First-principles data

crystal	case	theory	remark	result
Mn diffusion along the Σ13 (510)[001] symmetric tilt grain boundary in fcc Cu	-	DFT (PBEsol)	the same calculation in r2SCAN missed its lab check	energy difference between substitutional Mn and the most stable state of Mn there 0.00 eV; ΔE(Mn_Cu–V_Cu) vs. the lowest-energy Mn configuration there 0.33 eV; E(Mn interstitial or interstitialcy) − E(most stable Mn state there) 0.36 eV
Mn diffusion along the coincidence interface of Cu(111) with N-terminated wurtzite AlN(000-1)	lattices matched 13:9 by surface cells, in-plane rotation 13.9°, AlN lattice strained to fit by -2.2% and -2.2%	RPBE	the same calculation in r2SCAN missed its lab check; an idealized interface; the cell's two interfaces act on each other across the thin layer	energy difference between substitutional Mn and the most stable state of Mn there 0.00 eV; ΔE(Mn_Cu–V_Cu) vs. the lowest-energy Mn configuration there 0.16 eV
Mn diffusion along the Σ3 (111)[1-10] symmetric tilt grain boundary in bcc Mo	-	r2SCAN meta-GGA	this method missed its lab check	energy difference between substitutional Mn and the most stable state of Mn there 0.00 eV; ΔE(Mn_Mo–V_Mo) vs. the lowest-energy Mn configuration there 0.82 eV; E(Mn interstitial or interstitialcy) − E(most stable Mn state there) 0.11 eV